La$_2$Mg$_3$Ag (Pmm2) by DFT (r2SCAN) → plasma frequency 2.94 eV, rms Fermi velocity 3.51 ×10⁵ m/s, resistivity times mean free path 21.9 ×10⁻¹⁶ Ω m², lowest plasma frequency 2.25 eV, highest plasma frequency 3.84 eV, resistivity times mean free path along best axis 13.8 ×10⁻¹⁶ Ω m²
La$_2$Ni$_2$Zn$_3$Al (Cm) by DFT (r2SCAN) → plasma frequency 3.18 eV, rms Fermi velocity 4.38 ×10⁵ m/s, resistivity times mean free path 22.7 ×10⁻¹⁶ Ω m², lowest plasma frequency 2.50 eV, highest plasma frequency 3.70 eV, resistivity times mean free path along best axis 17.6 ×10⁻¹⁶ Ω m²
EuBe$_{13}$ (Fm-3c) by DFT (r2SCAN) → plasma frequency 2.85 eV, rms Fermi velocity 3.62 ×10⁵ m/s, resistivity times mean free path 24.9 ×10⁻¹⁶ Ω m², spin polarisation of current 1 %
V$_4$Cr$_3$Rh (P4/mmm) by DFT (r2SCAN) → plasma frequency 3.83 eV, rms Fermi velocity 4.20 ×10⁵ m/s, resistivity times mean free path 16.2 ×10⁻¹⁶ Ω m², lowest plasma frequency 3.79 eV, highest plasma frequency 3.90 eV, resistivity times mean free path along best axis 15.3 ×10⁻¹⁶ Ω m²
pentlandite-type Co$_8$RhS$_8$ by DFT (r2SCAN) → plasma frequency 2.01 eV, rms Fermi velocity 2.87 ×10⁵ m/s, resistivity times mean free path 35.6 ×10⁻¹⁶ Ω m²
BaZn2Sn2 (I4/mmm) by DFT (r2SCAN) → plasma frequency 4.95 eV, rms Fermi velocity 8.59 ×10⁵ m/s, resistivity times mean free path 19.6 ×10⁻¹⁶ Ω m², lowest plasma frequency 2.37 eV, highest plasma frequency 5.82 eV, resistivity times mean free path along best axis 14.9 ×10⁻¹⁶ Ω m²
MgRh$_{14}$Cu (P4/mmm) by DFT (r2SCAN) → plasma frequency 4.82 eV, rms Fermi velocity 3.02 ×10⁵ m/s, resistivity times mean free path 7.44 ×10⁻¹⁶ Ω m², lowest plasma frequency 3.80 eV, highest plasma frequency 5.25 eV, resistivity times mean free path along best axis 6.44 ×10⁻¹⁶ Ω m²
Ni$_4$AuGa (C2/m) by DFT (r2SCAN) → plasma frequency 4.96 eV, rms Fermi velocity 3.50 ×10⁵ m/s, resistivity times mean free path 9.14 ×10⁻¹⁶ Ω m², lowest plasma frequency 4.50 eV, highest plasma frequency 5.39 eV, resistivity times mean free path along best axis 8.71 ×10⁻¹⁶ Ω m²